LaY3Au4Ge4 (space group C2/m) by DFT-r2SCAN -> average distance between La and its 12 nearest neighbours 3.261 Å, average distance between Y and its 12 nearest neighbours 3.200 Å